| compound | space group | system | theory | remark | result |
|---|---|---|---|---|---|
| restructured bare (001) surface of monoclinic HfO2 following uptake of 5.7 HBr per nm² | - | 1.05 nm² cell | HSE06//r²SCAN+rVV10 | a rebuilt layer, which a real surface needn't reach | valence band maximum of the slab's upper half relative to vacuum -8.00 eV; LUMO level of the upper half of the slab relative to vacuum -2.89 eV |
| reaction ReO(NH2)(g) + e⁻ → ReO⁺(g) + NH2⁻(g) + e⁻ | - | - | PBE0-D3(BJ)//ωB97X-D3(BJ) | not checked against measurements; a ground state's spin is unsure | reaction threshold energy from thermochemistry at 0 K 12.03 eV |
| Ir(111) under 3% of biaxial compression | - | - | r²SCAN+rVV10 | - | electron work function 5.6 eV |
| hydroxylated (111) surface of bixbyite-type In2O3 with a bridging OH coverage of 3.4 nm⁻² | - | N atom (in C6H18HfN3; bonded to 2 C and Hf; accepting an H bond from O; one of 3 alike) of the adsorbed product of the step O-H* + Hf(NMe2)4 → O-Hf(NMe2)3* + HNMe2, coverage 0.56 per nm² | HSE06 ΔSCF on r²SCAN+rVV10 geometries | not checked against measurements; the product may have lower forms | shift of the nitrogen 1s binding energy from that of nitrogen bonded to 2 C and one Hf in tetrakis(dimethylamino)hafnium vapour -1.18 eV |
| gas-phase ion-pair formation e⁻ + SiMe3(NHtBu) → SiMe3⁻ + NHtBu⁺ (rearranged) + e⁻ | - | - | r²SCAN-D4//ωB97X-D3(BJ) | not checked against measurements | reaction threshold energy from thermochemistry at 0 K 8.37 eV |
| gas-phase dissociative electron attachment e⁻ + AuMe(NH3) → Au(NH3) + CH3⁻ | - | - | PBE0-D3(BJ)//ωB97X-D3(BJ) | not checked against measurements | reaction threshold energy from thermochemistry at 0 K 3.36 eV |
| bare Mo(110) | - | reaction MoCp2H2 → MoH(C5H5)2* + H* (MoCp2H2 = bis(cyclopentadienyl)dihydridomolybdenum) at a full inhibitor layer of aniline (bound by aniline → C6H6N* + ½ H2; 2.6 per nm²), 1.54 nm² cell | r²SCAN+rVV10 | not checked against measurements; a spectator ligand has slipped on or left its metal; the inhibitors move aside, over an unknown barrier | ΔEr for forming the adsorbed products from the non-interacting reactants 2.05 eV |
| missing O atom near the interface of amorphous Al2O3 with amorphous InGaZnO4 | - | 5.1 Å into the amorphous Al2O3 from interface 1, total charge +1, reaction: H in the O vacancy → the vacancy + H on a nearby anion | r²SCAN | one path at one site in one model; not checked against measurements | forward activation energy 2.39 eV; backward barrier 0.60 eV; total-energy change from initial to final state 1.80 eV |
| adsorbed HF on bare Ni(100) | - | coverage 1.04 per nm², intact | r²SCAN+rVV10 | - | adsorption-induced deformation energy of the surface 0.06 eV; E_def(adsorbate) 0.03 eV; adsorbate-slab interaction energy, excluding deformation energies -0.42 eV; nonlocal dispersion contribution to the adsorption energy -0.10 eV; ΔZPVE upon adsorption 0.02 eV; top harmonic vibrational wavenumber of the adsorbate 3373 cm⁻¹ |
| hydrogenated amorphous silicon carbonitride (SiCN:H) with 39% H (modelled as Si36N22C28H54) | - | reaction Si-H + HF → Si-F + H2 of one molecule with one Si-H bond, at one 1.49 Å bond picked as typical, with the attacked Si bonded to 1 H and 3 C, and the leaving H to 1 Si | transition-state theory on r²SCAN+rVV10 | not checked against measurements; the glass is a bond-switching model; no tunnelling or back reaction | base-10 logarithm of the ZPE-inclusive rate prefactor in s⁻¹ at 25 °C 13.8; log10(k/s⁻¹) at 400 °C, with the molecule already next to the bond 1.2; log₁₀ of the pseudo-first-order rate constant per bond in s⁻¹, in equilibrium with gas at 1 bar and 400 °C -2.5; base-10 logarithm of the ZPE-inclusive rate prefactor in s⁻¹ at 400 °C 13.0; log10(k/s⁻¹) at 900 °C, with the molecule already next to the bond 5.9; log₁₀ of the pseudo-first-order rate constant per bond in s⁻¹, in equilibrium with gas at 1 bar and 900 °C 1.1 |
| Ti-doped monoclinic ZrO2 (P21/c) with 12.5% of cation sites substituted | - | clamped to the polar phase's (111) plane at -2% biaxial strain, in its own lowest orientation, one quasi-random Zr28Ti4O64 cell | GGA-PBEsol | not checked against measurements; the monoclinic phase is strongly distorted | mean static relative permittivity at constant strain 33.9; static permittivity normal to the film at fixed strain, with its long axis at about 55° to the film's normal, its twofold axis at about 55° to the film's normal and the normal within its acute angle 35.1; mean high-frequency relative permittivity 5.52; lowest principal low-frequency permittivity at constant strain, electronic plus ionic 18.3; intermediate principal static dielectric constant at constant strain 30.0; ε_max^S (static, largest principal value) 53.4 |
| gaseous YCl2(NCO)⁻ | - | doublet, anion of: dichloro(isocyanato)yttrium | ωB97X-D3(BJ) | - | Hirshfeld charge of the yttrium atom 0.30 e; Hirshfeld (stockholder) charge of each Cl atom -0.39 e; Hirshfeld charge on the isocyanato ligand -0.51 e; Hirshfeld spin population on the Y atom 0.93; unpaired spin population on each chlorine from Hirshfeld analysis 0.02; Hirshfeld spin population on the isocyanato ligand 0.03 |
| dried amorphous SiO2, with strained, exposed Si and 1.4 free OH per nm² | - | reaction Ru(tmm)(CO)3 → Ru(tmm)(CO)2* + CO (Ru(tmm)(CO)3 = tricarbonyl(trimethylenemethane)ruthenium) at a full inhibitor layer of aniline (bound by aniline → C6H6N* + H*; 1.4 per nm²), less one molecule per cell,, 1.45 nm² cell, gas at 10 Pa | transition-state theory on ωB97M-V//r²SCAN+rVV10 | not checked against measurements; an unconfirmed saddle; one patch of a glass that a learned potential made; the slab has a lower form; with estimated vibrations | log10 of the net turnover frequency in s⁻¹ at 150 °C, neglecting competing reactions -14.3; log10 of the net turnover frequency in s⁻¹ at 250 °C, neglecting competing reactions -11.8; log10 of the net turnover frequency in s⁻¹ at 350 °C, neglecting competing reactions -10.1 |
| low-density amorphous InGaZnO4 (4.75 g/cm³) | - | O atom (bonded to 2 In and 1 Ga; 3.84 Å from the defect) at interstitial H (charge -1; as H on metal; nearest metals Zn at 1.7 Å, In at 2.1 Å, Zn at 2.9 Å, In at 2.9 Å and Ga at 3.3 Å) | r²SCAN | not checked against measurements; a learned potential made the glass; usually not the lowest form at this charge; without the cell's charged background, about 0.2 eV higher per unit of positive charge; with the core hole its sign may differ | O 1s binding energy shift in the initial-state approximation, relative to the O mean in the pristine film -0.26 eV; initial-state chemical shift of the O 1s XPS binding energy from the same atom's defect-free value -0.47 eV |
| formation of [Ta(C5HF6O2)(OH)4] from [TaO(OH)3(H2O)2] and C5H2F6O2 in aqueous solution with release of 2 H2O | - | ligand, in any protonation state: hexafluoroacetylacetonate | PBE0-D3(BJ)/SMD//B3LYP-D4 with no outer waters | not checked against measurements, and ωB97M-V/SMD's mean absolute error on binding constants is 8.1 log units | logarithmic equilibrium constant log K at 25 °C 9.4 |
| asymmetric Σ3 [1-10] tilt boundary of a (441)/(225) bicrystal of bcc W | - | - | r²SCAN + Landauer transport | this method missed its lab check; may not be converged | specific resistance (resistance × area) 1.55 fΩ m²; mean electron reflection probability for incidence from the (441) grain 55.4 %; mean electron reflection probability for incidence from the (225) grain 57.1 %; areal Landauer conductance 0.3633 ×10¹⁵ S/m² |
| an N vacancy in a stack of amorphous Ta2O5 between TiN(001) electrodes | - | 4.2 Å inside the electrode from interface 1, at a site bonded to 6 Ti, 8.6×10¹³ per cm² | HSE | one site in one model; only its sign was checked against measurements | electron barrier shift (positive for an increase in effective work function) 0.01 eV |
| wurtzite Al0.67Sc0.33N co-doped with Ca (8.33% of cation sites) and Hf (8.33% of cation sites) | - | stress-free, one quasi-random Al24Sc16Hf4Ca4N48 cell | r²SCAN+rVV10 | - | clamped static relative permittivity perpendicular to the c axis 10.15; static relative permittivity εr along c at constant strain 15.88 |
| bare Ru(0001) slab | - | reaction [C11H19O2]* + Hf(NMe2)4 → NMe2* + [C11H19O2]Hf(NMe2)3* (Hf(NMe2)4 = tetrakis(dimethylamido)hafnium) at a full inhibitor layer of 2,2,6,6-tetramethyl-3,5-heptanedione (enol) (bound by Hthd → C11H19O2* + ½ H2; 1.9 per nm²), 1.57 nm² cell | optB88-vdW//r²SCAN+rVV10 | not checked against measurements; from a constrained structure, not a true saddle | TS energy relative to separated reactants 2.73 eV; activation energy from the adsorbed state 3.60 eV |
| aqueous cleavage of the Zn-O bond of Zn(OH)(H2O)2-OGa(OH)2(H2O) (a cluster model of an oxide of In, Ga, Zn or Sn, such as IGZO or ITO) by oxalic acid | - | 3 further explicit waters, etchant at 1 mol/L, a path on which the metal first binds the new group | r²SCAN-D4/SMD//B3LYP-D4 | this method missed its lab check; the metal has fewer neighbors than in many solids, so may react far more easily than its film; the metal may hold too few waters; ωB97M-V's barriers on metals are below measured ones; forms with a further bridge, which can be much lower, were left out | Δ‡G at 25 °C (greatest increase from the reactants or any preceding local minimum) 26.9 kJ/mol; lg(k/s⁻¹) per bond from Eyring theory at 25 °C and c(etchant) = 1 mol/L 8.1 |
| nickel monosilicide (NiSi) | Pnma | substitutional Ge impurity at the Ni site (Ge_{Ni}) | optB86b-vdW on r²SCAN geometries | not checked against measurements | solution energy of Ge relative to bulk Ge and bulk Ni 3.41 eV |
| reaction RuH2(PF3)4(g) + 18 AlH3(N(CH3)3)(g) → RuAl6(s) + 12 AlH2F(g) + 18 N(CH3)3(g) + 10 H2(g) + 4 PH3(g) | - | - | ωB97M(2) with measured sublimation enthalpies and rev-vdW-DF2's formation energy of the solid | the same calculation in ωB97M-V missed its lab check | ΔH(298 K) of reaction 2.57 eV |
| the gas-phase ligand exchange GeH4 + Al(CH3)3 → GeH3CH3 + AlH(CH3)2 | - | - | ωB97M-V//ωB97X-D3(BJ) | not checked against measurements | activation enthalpy at 298 K relative to the separated reactants on the singlet surface 113.6 kJ/mol |
| a-In–Ga–Zn–O with cation ratio In:Ga:Zn = 3:1:2 | - | O atom (bonded to 3 In and 1 Zn; 2.76 Å from the defect) at an O vacancy holding one H (charge +1; as H on metal; the missing O was bonded to 3 In and 1 Zn; nearest metals Zn at 1.8 Å, In at 2.1 Å, In at 2.5 Å, In at 2.6 Å and Zn at 3.6 Å) | r²SCAN | not checked against measurements; a learned potential made the glass; without the cell's charged background, about 0.2 eV higher per unit of positive charge; with the core hole its sign may differ | O 1s binding energy shift in the initial-state approximation, relative to the O mean in the pristine film 0.29 eV; initial-state chemical shift of the O 1s XPS binding energy from the same atom's defect-free value 0.06 eV |
| substitutional Cl at the Al site 4.9 Å below the Al/Sc-terminated Al3Sc(111) surface | - | - | rev-vdW-DF2 | - | Cl height above the topmost atoms of the clean surface -4.65 angstrom; shift of Cl from its lattice site 0.38 angstrom; d_min(Cl–Sc) 2.69 angstrom; d_min(Cl–Al) 2.88 angstrom; Bader net atomic charge Q(Cl) -0.95 e; largest atomic displacement in the host lattice 0.29 angstrom |
| 4H-SiC | P63mc | interstitial Ti, net spin 1 μB at charge +3 and 2 μB at charge +2 | DD-r²SCAN | such values missed their lab check | PL band width W(0 K) for electron capture by the +3 state 0.41 eV |
| gas-phase dissociation SiF2(OSiMe3) → SiF2 + OSiMe3 | - | - | PBE0-D3(BJ)//ωB97X-D3(BJ) | not checked against measurements | BDE(0 K) 3.73 eV |
| O2/θ-TaN(0001), bare Ta termination | - | coverage 1.12 per nm², reacted: split into 2 × O (on Ta), 1 O-O bond opened | r²SCAN+rVV10 | this method missed its lab check; the surface is metastable, as it has a lower form | E_ads for reactive adsorption from the gas phase (negative if exothermic) -11.57 eV |
| monoclinic zirconium(IV) oxide | P2_1/c | pair made of H at an interstitial site and H at an interstitial site (H_{i}–H_{i}), charge -1, spin 1/2, about C1 symmetry, nucleus: Zr with 7 O at 2.04 to 2.31 Å, 4.01 Å from the atom with the most spin | HSE | hardly checked against measurements for such a metal; this charge is never the stable one; the orbital term is left out, and may be large; the isotropic part lacks core polarization | axial hyperfine parameter b of ⁹¹Zr (defined by A∥ = a + 2b) 0.72 MHz |
| gallium-doped ZrO2 in the polar Pca2_1 phase, Ga on 6.25% of cation sites with compensating V_O on 1.56% of O sites | - | (001) film at +2% biaxial strain, one quasi-random Zr30Ga2O63 cell, single domain, axis 1 the long one and 3 along the polarization as counted from fluorite | DFT-LDA | not checked against measurements | elastic constant C44 69 GPa; elastic constant C55 51 GPa; elastic constant C66 83 GPa |
| germanium (Ge) | - | substitutional vanadium, charge -1, 2 unpaired electrons, no free-carrier scattering | HSE06 (partly with r²SCAN force constants) + T-matrix and Boltzmann transport | the same calculation in r2SCAN missed its lab check on dopants that give free carriers; leaves out scattering by the defect's spin or reorientation; from a small supercell, whose images affect the defect strongly | defect concentration for a 10% reduction in lattice thermal conductivity at room temperature 9.4e+18 per cm³; defect concentration for a 50% reduction in lattice thermal conductivity at room temperature 1.9e+20 per cm³ |
| atomic H adsorbed on β-Si3N4(10-10) with 4.5 NH2 and 4.5 NH per nm² | - | coverage 0.76 per nm² | r²SCAN+rVV10 | a self-trapped state could be lower | nonlocal dispersion contribution to the adsorption energy -0.12 eV; ΔZPVE upon adsorption 0.33 eV; top harmonic vibrational wavenumber of the adsorbate 2961 cm⁻¹ |